| compound | symmetry | case | method | result |
|---|---|---|---|---|
| tetragonal Sr$_{8}$Ca | I4/mmm, tetragonal | (0 0 1)-oriented surface, 8.8 Å thick | HISS | calculated band gap 0.0 eV |
| Ag4Al7 | C2/m | (001) surface, 13.1 Å film | r2SCAN meta-GGA | mean distance to the nearest neighbour 2.785 Å; distance between the film's outermost nuclei 12.69 Å; shortest distance between two atoms 2.758 Å |